First-principles data

We ran HSE06+D3(BJ)//r²SCAN+rVV10 on a 4-atom Co cluster on bare monoclinic WO3(001) (lowest form found, unreacted with the surface) (remark: the same calculation in r2SCAN+rVV10 missed its lab check; may include a change of the surface itself; an atom lies within the surface; includes the cost of raising sunken adatoms to the surface; the heaped form may be barely stable, or a saddle) and found that its binding energy per atom against isolated adatoms (positive if bound) is -0.91 eV.
When Co_3 adsorbed on TMS-functionalized α-cristobalite SiO2(101) (2.4 O-TMS and 2.4 OH groups per nm²) (lowest form found, unreacted with the surface) is calculated with rev-vdW-DF2 (remark: the same calculation in r2SCAN+rVV10 missed its lab check; may include a change of the surface itself; an atom lies within the surface; rests on an intact structure that is metastable against reacting with the surface; the flat form isn't level), the binding energy per atom against isolated adatoms (positive if bound) is 1.73 eV, the energy to detach one atom as an isolated adatom is 2.69 eV, the energy per atom relative to the bulk metal is 2.86 eV and the binding energy per atom against free atoms (positive if bound) is 2.32 eV.
When an adsorbed Zn4 cluster on otherwise adsorbate-free wurtzite ZnO(10-10) (lowest form found, unreacted with the surface) is calculated with rev-vdW-DF2 (remark: the same calculation in r2SCAN+rVV10 missed its lab check), the binding energy per atom against isolated adatoms (positive if bound) is -0.02 eV, the energy to detach one atom as an isolated adatom is 0.15 eV, the energy per atom relative to the bulk metal is 0.33 eV and the binding energy per atom against free atoms (positive if bound) is 0.77 eV.
When a 4-atom Bi cluster on monolayer 1T-PtSe2 (lowest form found, unreacted with the surface) is calculated with HSE06+D3(BJ)//r²SCAN+rVV10 (remark: the same calculation in r2SCAN+rVV10 missed its lab check), the binding energy per atom against isolated adatoms (positive if bound) is 1.56 eV, the binding energy per atom against free atoms (positive if bound) is 2.41 eV and the energy to split into adsorbed clusters of 2 and 2 atoms is 2.72 eV.
We ran HSE06+D3(BJ)//r²SCAN+rVV10 on Re_6 cluster on the clean GaN(10-10) surface (lowest form found, unreacted with the surface) (remark: the same calculation in r2SCAN+rVV10 missed its lab check; a larger cell may hold a lower, longer shape; rests on an intact structure that is metastable against reacting with the surface; the flat form isn't level) and found that its binding energy per atom against isolated adatoms (positive if bound) is 2.30 eV, its binding energy per atom against free atoms (positive if bound) is 5.16 eV and its energy to split into adsorbed clusters of 4 and 2 atoms is 4.46 eV.
When a cluster of 2 bismuth atoms on hydroxylated monoclinic HfO2(-111) with terminal and bridging OH densities of 2.3 and 2.3 per nm² (lowest form found, unreacted with the surface) is calculated with DFT (PBEsol) (remark: the same calculation in r2SCAN+rVV10 missed its lab check), the binding energy per atom against isolated adatoms (positive if bound) is 1.19 eV, the energy to detach one atom as an isolated adatom is 2.39 eV and the binding energy per atom against free atoms (positive if bound) is 1.92 eV.
When a 5-atom Rh cluster on CH3-terminated Si(111), with one CH3 per top-layer Si atom (lowest form found, unreacted with the surface) is calculated with rev-vdW-DF2 (remark: the same calculation in r2SCAN+rVV10 missed its lab check; may include a change of the surface itself; an atom lies within the surface; the lowest form lies wholly beneath the top layer; a much lower form may have been missed; the flat form isn't level), the binding energy per atom against isolated adatoms (positive if bound) is 0.92 eV and the energy to detach one atom as an isolated adatom is 1.08 eV.
We ran rev-vdW-DF2 on a supported Nb_4 cluster on NH2- and NH-covered β-Si3N4(10-10) (4.5 and 4.5 per nm², respectively) (lowest form found, unreacted with the surface) (remark: the same calculation in r2SCAN+rVV10 missed its lab check; rests on an intact structure that is metastable against reacting with the surface) and found that its binding energy per atom against isolated adatoms (positive if bound) is 2.69 eV, its energy per atom relative to the bulk metal is 2.83 eV and its energy to split into adsorbed clusters of 2 and 2 atoms is 3.49 eV.
When Sb_4/CoSi2(111) (bare, Si-Co-Si-terminated) (lowest form found, unreacted with the surface) is calculated with r²SCAN+rVV10 (remark: this method missed its lab check), the binding energy per atom against isolated adatoms (positive if bound) is -0.25 eV, the energy to detach one atom as an isolated adatom is -0.50 eV, the binding energy per atom against free atoms (positive if bound) is 3.76 eV and the energy to split into adsorbed clusters of 2 and 2 atoms is 0.06 eV.
When Pd_6 cluster on the clean GaAs(110) surface (lowest form found, unreacted with the surface) is calculated with r²SCAN+rVV10 (remark: this method missed its lab check; an atom lies within the surface; a larger cell may hold a lower, longer shape; rests on an intact structure that is metastable against reacting with the surface), the binding energy per atom against isolated adatoms (positive if bound) is 0.03 eV, the energy to detach one atom as an isolated adatom is 0.39 eV, the binding energy per atom against free atoms (positive if bound) is 3.95 eV and the energy to split into adsorbed clusters of 3 and 3 atoms is 0.46 eV.
We ran RPBE on a 2-atom Rh nanocluster on W(110) with O occupying threefold hollows in a (2×1) superstructure at 50% of a monolayer (lowest form found, including any reaction with the surface) (remark: the same calculation in r2SCAN+rVV10 missed its lab check; it reacts with the surface, and a lower structure may well be missing) and found that its binding energy per atom against isolated adatoms (positive if bound) is 0.10 eV, its energy per atom relative to the bulk metal is 0.01 eV and its binding energy per atom against free atoms (positive if bound) is 4.98 eV.
We ran r²SCAN+rVV10 on a 2-atom Re cluster on bare NiAl(110) (lowest form found, unreacted with the surface) (remark: this method missed its lab check) and found that its binding energy per atom against isolated adatoms (positive if bound) is 0.74 eV, its energy to detach one atom as an isolated adatom is 1.47 eV, its energy per atom relative to the bulk metal is 3.12 eV and its binding energy per atom against free atoms (positive if bound) is 4.84 eV.